Simulation summary

When CuCl + SiH<sub>2</sub>Cl<sub>2</sub> → CuH(SiHCl<sub>2</sub>)Cl (gas phase, oxidative addition) is calculated with CCSD(T)//ωB97X-D3(BJ) (remark: the same calculation in ωB97M-V missed its lab check on transition metals' reaction enthalpies; a large T1 diagnostic; a species has a lower, rearranged form; the path may end in a higher isomer of the product; a species is a high-lying triplet, not what would really form), the H(products) − H(reactants) at 298 K is 212.8 kJ/mol.

We ran PW6B95-D3(BJ)//ωB97X-D3(BJ) on the gas-phase oxygen transfer Ir(acac)(CO) + N2O → IrO(acac)(CO) + N2 (acac: acetylacetonate) (remark: the same calculation in ωB97M-V missed its lab check on transition metals' reaction enthalpies; strong spin-orbit coupling is left out) and found that its H(products) − H(reactants) at 298 K is -214.8 kJ/mol.

We ran rev-vdW-DF2//PBE0-D3(BJ) on the gas-phase reaction SiI3N(CH3)2 → SiI3NCH3 + CH3 (remark: not checked against measurements; a structure keeps a stray imaginary mode) and found that its 298 K enthalpy of reaction is 341.4 kJ/mol.

When the gas-phase silylation SiHCl3 + SiH4 → SiH3SiCl3 + H2 is calculated with ωB97M-V//ωB97X-D3(BJ) (remark: not checked against measurements), the H(products) − H(reactants) at 298 K is 15.1 kJ/mol, the reaction Gibbs energy Δ<sub>r</sub>G at 100 °C and 1 bar is 21.2 kJ/mol, the reaction Gibbs energy Δ<sub>r</sub>G at 200 °C and 1 bar is 22.7 kJ/mol, the reaction Gibbs energy Δ<sub>r</sub>G at 300 °C and 1 bar is 23.9 kJ/mol and the reaction Gibbs energy Δ<sub>r</sub>G at 400 °C and 1 bar is 24.8 kJ/mol.

We ran PW6B95-D3(BJ)//ωB97X-D3(BJ) on the abstraction reaction BCl<sub>3</sub> + H → BCl<sub>2</sub> + HCl in the gas phase and found that its H(products) − H(reactants) at 298 K is 65.2 kJ/mol.

We ran PBE0-D3(BJ)//ωB97X-D3(BJ) on the gas-phase reaction MoO2Br2 + SiH3OH → MoO2(OSiH3)Br + HBr (second reactant: a molecular model of a lone silanol, in its smallest model; surface modeled: silica) (remark: not checked against measurements) and found that its H(products) − H(reactants) at 298 K is 7.5 kJ/mol.

We ran PBE0-D3(BJ) on the gas-phase reaction SnMe3(OMe) → SnHMe3 + HCHO (remark: not checked against measurements) and found that its molar enthalpy of reaction, Δ_rH_m, at 298 K is 123.1 kJ/mol and its reaction entropy at 298 K and 1 bar is 138 J/(mol K).

We ran PW6B95-D3(BJ)//ωB97X-D3(BJ) on the gas-phase reaction MoOCl4 + SiH3OH → Mo(OSiH3)(OH)Cl4 (second reactant: a molecular model of a lone silanol, in its smallest model; surface modeled: silica) (remark: not checked against measurements) and found that its H(products) − H(reactants) at 298 K is 22.6 kJ/mol.